Calculated properties

compound  space group  case  theory  remark  computed energy band gap [eV]
HfIr2Sc  C2/m, monoclinic  -  HISS  -  0.00
CGaLaO  R-3m, rhombohedral  -  PBEsol  -  1.00
CSi7  Amm2, orthorhombic  -  HSE06  doubtful  0.20
Sn2Se3  C2/m  -  HSE06  -  0.00
GeLa2MoO8  I-4, tetragonal  +0.8% biaxial strain in the (001) plane  r2SCAN  -  2.85
Hf2Si  I4/mcm, tetragonal  +2% uniaxial strain along [110], other dimensions held  HSE06  -  0.00
Cl6LiNa2Rh  R3, rhombohedral  +1.6% uniaxial strain along [0001]  PBEsol+DMFT  -  2.38
Ti2SnSSe5  P3m1  on the lattice of Hf2SnSSe5  HSE06+D3(BJ)  -  0.64